DFT results

crystal & symmetry & system & theory & cleavage energy [J/m^2] \\
\hline
BN (boron nitride) & P-6m2, hexagonal & atomically thin sheet, 3 layers thick & r2SCAN+rVV10 & 0.41 \\
MoSeTe & R3m, rhombohedral & atomically thin sheet, 2 layers thick & MACE-MPA-0+D3(BJ) (machine-learned potential) & 0.61 \\
1T-titanium ditelluride & P-3m1, trigonal & atomically thin sheet, 2 layers thick & rev-vdW-DF2 & 0.43 \\
LiBiCl2Br2 & Cmmm, orthorhombic & atomically thin sheet, 5 layers thick & PBEsol+D3(BJ) & 0.39 \\